DFT results

Q: What does r²SCAN+U shifted to the HSE06 gap give for Fe2YBa3O9 (space group P3m1, No. 156)?
A: The index of refraction at 589 nm for light polarized perpendicular to the c-axis is 2.17 and the index of refraction for c-polarized light (589 nm) is 2.26.

Q: What does r²SCAN shifted to the HSE06 gap give for VU2Na3Se6 (space group C2/m, No. 12)?
A: The index of refraction for b-polarized light (589 nm) is 2.00, the refractive index at 589 nm approximately along c* is 2.47 and the refractive index n at 6° from [100] (λ = 589 nm) is 2.73.

Q: What does r²SCAN+rVV10 shifted to the HSE06 gap give for C13H10Br2N2 (space group C2/c)?
A: The RI at 589 nm (5° from the c axis) is 1.69, the index of refraction for b-polarized light (589 nm) is 1.80 and the refractive index (589 nm, nearly ⊥ bc plane) is 2.07.

Task: estimate the r²SCAN shifted to the HSE06 gap + spin-orbit coupling result for BiCsS2 (space group R-3m, No. 166).
Answer: index of refraction at 589 nm for light polarized perpendicular to the c-axis 3.70 and index of refraction for c-polarized light (589 nm) 3.11

Task: estimate the r²SCAN shifted to the HSE06 gap result for BaCaV2O7 (space group Pnma).
Answer: RI at 589 nm (along a) 1.98, index of refraction for b-polarized light (589 nm) 1.97 and index of refraction for c-polarized light (589 nm) 1.98

Task: estimate the r²SCAN+rVV10 shifted to the HSE06 gap result for YbBiBr6 (space group R3).
Answer: index of refraction at 589 nm for light polarized perpendicular to the c-axis 2.41 and index of refraction for c-polarized light (589 nm) 2.53

Task: estimate the r²SCAN shifted to the HSE06 gap result for Zn3Ga2Se6O18 (space group P21/c, No. 14).
Answer: RI at 589 nm (38° from the c axis) 1.85, index of refraction for b-polarized light (589 nm) 1.90 and refractive index n at 32° from [100] (λ = 589 nm) 1.94

Q: What does r²SCAN shifted to the HSE06 gap give for orthorhombic europic fluoride?
A: The RI at 589 nm (along a) is 1.59, the index of refraction for b-polarized light (589 nm) is 1.60 and the index of refraction for c-polarized light (589 nm) is 1.58.
In the lab, it shows a refractive index of 1.59 (at 589 nm).

Task: estimate the r²SCAN+rVV10 shifted to the HSE06 gap result for TcH3C2O2Cl2 (space group P-1, No. 2).
Answer: index of refraction at 589 nm along a principal axis tilted 55° from b 1.88, index of refraction at 589 nm along a principal axis tilted 35° from b 2.12 and refractive index n at 22° from [100] (λ = 589 nm) 2.44

Q: What does r²SCAN shifted to the HSE06 gap give for TlH2PO3Se (space group Cm, No. 8)?
A: The RI at 589 nm (41° from the c axis) is 1.99, the index of refraction for b-polarized light (589 nm) is 2.13 and the refractive index n at 24° from [100] (λ = 589 nm) is 2.17.

Task: estimate the r²SCAN+rVV10 shifted to the HSE06 gap result for Tl2(C2H2O4)(C2O4) (space group P21/c, No. 14).
Answer: index of refraction for b-polarized light (589 nm) 1.82, RI at 589 nm (4° from the c axis) 1.83 and refractive index (589 nm, nearly ⊥ bc plane) 1.97

Q: What does r²SCAN shifted to the HSE06 gap give for NbLi2O3 (space group C2/m, No. 12)?
A: The RI at 589 nm (30° from the c axis) is 2.12, the refractive index n at 13° from [100] (λ = 589 nm) is 2.60 and the index of refraction for b-polarized light (589 nm) is 3.75.